Calculated properties

| Compound | Space group | Case | Theory | Remark | Substitution energy [eV] |
|---|---|---|---|---|---|
| Zr8C5N3 | R-3m | S substituting for C (site 2 of 3), 1 in 10 | HSE06 hybrid DFT | - | 0.06 |
| SnSi$_{3}$ | Pm | point defect Pb$_{Sn}$ (site 3 of 3), 1/6 substitution | r²SCAN+SOC | doubtful: it includes the strain energy of another functional's geometry | 0.58 |
| KNaLi2S2 | P4mm | Ba substituting for K, 1 in 4 | r²SCAN+D3(BJ) | - | 0.72 |
| scheelite-type ZrSiO$_{4}$ | - | point defect H$_{O}$, 1/16 substitution | AM05 | doubtful: it includes the strain energy of another functional's geometry | 5.92 |
| 1T-PtSe$_{2}$ | P$\bar{3}$m1 | point defect Rh$_{Pt}$, 1/9 substitution | HSE06+D3(BJ) | doubtful: it includes the strain energy of another functional's geometry | -0.77 |
| Nb$_{6}$FeSn | Pm$\bar{3}$ | point defect Al$_{Fe}$, 1/4 substitution | DFT (PBEsol) | - | -1.03 |
| Cu2ZnGeTe4 | I-4 | Ca substituting for Zn, 1 in 4 | r2SCAN meta-GGA | - | -1.28 |
| LiAgGa$_{2}$Se$_{4}$ | I$\bar{4}$ | point defect I$_{Se}$, 1/20 substitution | DFT (PBEsol) | - | 1.33 |
| ZnGeO3 | Pnma | S substituting for O (4-fold site), 1 in 24 | DFT (PBEsol) | - | 3.58 |
| BaSr$_{2}$S$_{3}$ | Immm | point defect Lu$_{Sr}$, 1/10 substitution | PET-OMAD-S (machine-learned potential) | - | 1.02 |
| Ga3AlP2As2 | P-4m2 | Zn substituting for Al, 1 in 4 | optB86b-vdW | doubtful: it includes the strain energy of another functional's geometry | 1.25 |
| Ti$_{3}$Sn | Pm$\bar{3}$m | point defect Lu$_{Ti}$, 1/24 substitution | r2SCAN meta-GGA | - | 0.39 |
| BaAu$_{2}$Ga$_{2}$ | I4/mmm | point defect Pd$_{Au}$, 1/10 substitution | r2SCAN meta-GGA | - | -0.10 |
| In$_{4}$Ga$_{4}$As$_{5}$Sb$_{3}$ | Amm2 | point defect Te$_{Sb}$ (site 2 of 2), 1/6 substitution | DFT (PBEsol) | doubtful | -0.06 |
| Mn$_{2}$Ni$_{5}$Si | Pbam | point defect Fe$_{Mn}$, 1/8 substitution | DFT (PBEsol) | - | 0.35 |
| SiO$_{2}$ | P2$_{1}$/c | point defect Ge$_{Si}$ (site 3 of 4), 1/16 substitution | r²SCAN+D3(BJ) | doubtful: it includes the strain energy of another functional's geometry | 3.94 |
| Y$_{5}$Hf$_{3}$As$_{8}$ | R$\bar{3}$m | point defect Ge$_{As}$ (next to 3 Hf and 3 Y), 1/16 substitution | MACE-MPA-0 (machine-learned potential) | - | 1.00 |
| MnP-type PdSi | Pnma | point defect Ge$_{Pd}$, 1/16 substitution | DFT (PBEsol) | - | 3.07 |
| Zr3Sb4 | I4/mmm | Nb substituting for Zr (14-fold site), 1 in 15 | HSE06 hybrid DFT | - | 1.59 |
| Sr$_{2}$As | I4/mmm | point defect Bi$_{As}$, 1/10 substitution | DFT-LDA | doubtful: it includes the strain energy of another functional's geometry | 0.47 |
| Ca$_{2}$LaAl$_{9}$ | R$\bar{3}$m | point defect Ba$_{La}$, 1/4 substitution | DFT (PBEsol) | - | 0.85 |
| TaFeRhZn | F$\bar{4}$3m | point defect Sn$_{Ta}$, 1/8 substitution | r2SCAN meta-GGA | - | 1.20 |
| Ba$_{2}$Ir$_{3}$O$_{8}$ | C2/m | point defect F$_{O}$ (site 2 of 3), 1/16 substitution | HSE06 hybrid DFT | - | -1.17 |
| Y4As3Te | Pmmm | P substituting for Te, 1 in 4 | PET-OMAD-S (machine-learned potential) | - | -0.55 |
| Hf$_{3}$Si$_{2}$ | P4/mbm | point defect Pt$_{Hf}$ (4-fold site), 1/24 substitution | TM | doubtful: it includes the strain energy of another functional's geometry | 0.09 |
| beta-InSe | - | point defect Ir$_{In}$, 1/16 substitution | PET-OMat-S (machine-learned potential) | doubtful: it includes the strain energy of another functional's geometry | 2.66 |
| AuInSn | P6$_{3}$mc | point defect Li$_{Au}$, 1/8 substitution | MS-B86bl | doubtful: it includes the strain energy of another functional's geometry | -0.05 |
| Ag$_{3}$NO$_{3}$Se | R3c | point defect Sn$_{Se}$, 1/4 substitution | LAK | doubtful: it includes the strain energy of another functional's geometry | 0.22 |
| LaHfNO$_{2}$ | I2$_{1}$2$_{1}$2$_{1}$ | point defect S$_{N}$, 1/6 substitution | HSE06 hybrid DFT | - | 1.82 |
| LaYPd4Al2 | P-6m2 | Ga substituting for Al, 1 in 8 | r2SCAN meta-GGA | - | 0.15 |
| rock-salt ScS | Fm$\bar{3}$m | point defect Bi$_{Sc}$, 1/27 substitution | HSE06 hybrid DFT | doubtful: the cell isn't fully relaxed | 4.17 |
| Rh$_{2}$Al$_{5}$ | P6$_{3}$/mmc | point defect Ge$_{Al}$ (next to 6 Al and 6 Rh), 1/20 substitution | optB88-vdW | doubtful: it includes the strain energy of another functional's geometry | 1.78 |